Calculated properties

formula & case & method & remark & H_rel (298 K, separated reactants as zero) [kJ mol⁻¹] \\
\hline
pre-abstraction complex for ZrF4 + SiH3 → ZrF3 + SiH3F (gas phase) & doublet & PW6B95-D3(BJ)//ωB97X-D3(BJ) & not checked against measurements & -17.0 \\
product complex (PC) for MoOF4 + HCl → MoOClF3 + HF (protolysis, gas phase) & singlet & PBE0-D3(BJ)//ωB97X-D3(BJ) & not checked against measurements & -10.9 \\
product complex of the gas-phase ligand exchange Rh(acac)(cod) + AlH3 → RhH(cod) + AlH2(acac) & singlet; acac: acetylacetonate, cod: 1,5-cyclooctadiene & r2SCAN-D4//ωB97X-D3(BJ) & not checked against measurements & -273.6 \\
intermediate in the gas-phase ligand metathesis MoO2F2 + BH3 → MoH(O)2F + BH2F & singlet, with both the old and the new bonds & r2SCAN-D4//ωB97X-D3(BJ) & not checked against measurements & -64.9 \\
the reactant complex of the gas-phase ligand exchange WOCl4 + AlH(CH3)2 → WH(O)Cl3 + Al(CH3)2Cl & singlet & r2SCAN-D4//ωB97X-D3(BJ) & not checked against measurements & -110.7 \\
product complex of the gas-phase reaction Ru(EtCp)(dmpd) + SiH(NH2)3 → RuH(dmpd) + Si(NH2)3(cyclo[C(CH2CH3)CHCHCHCH]) & singlet; second reactant: a molecular model of a hydride on nitride; surface modeled: silicon nitride; dmpd: 2,4-dimethylpentadienyl & r2SCAN-D4//ωB97X-D3(BJ) & not checked against measurements & 55.9 \\
the reactant complex of the gas-phase reaction Al(CH3CH(CH3)O)(CH3)2 + cyclo[NHSiH2NHSiH2] → Al(NHSiH2NHSiH2OCH(CH3)2)(CH3)2 & singlet; second reactant: a molecular model of a silazane ring of two Si; surface modeled: silicon nitride & r2SCAN-D4//ωB97X-D3(BJ) & not checked against measurements; a structure keeps a stray imaginary mode & -93.6 \\
intermediate in the addition reaction MoOCl3 + BH3 → MoH(BH2O)Cl3 in the gas phase & doublet, with both the old and the new bonds & r2SCAN-D4//ωB97X-D3(BJ) & not checked against measurements & -89.3 \\
pre-reaction complex of the gas-phase ligand exchange PtF6 + AlH(CH3)2 → PtHF5 + Al(CH3)2F & triplet & ωB97M-V//ωB97X-D3(BJ) & not checked against measurements; strong spin-orbit coupling is left out & -528.2 \\
intermediate in the gas-phase ligand metathesis MoF5 + Al(CH3)2Cl → MoClF4 + Al(CH3)2F & doublet, with both the old and the new bonds & r2SCAN-D4//ωB97X-D3(BJ) (ωB97X-V for some structures) & not checked against measurements & -149.2 \\
product complex for the gas-phase ligand-exchange reaction TiCl4 + Zn(C2H5)2 → Ti(C2H5)Cl3 + Zn(C2H5)Cl & singlet & ωB97M-V//ωB97X-D3(BJ) & not checked against measurements & -74.6 \\
pre-reaction complex of the gas-phase ligand exchange RhCl(CO)2 + Al(CH3)3 → Rh(CH3)(CO)2 + Al(CH3)2Cl & singlet & PW6B95-D3(BJ)//ωB97X-D3(BJ) & not checked against measurements & -130.5 \\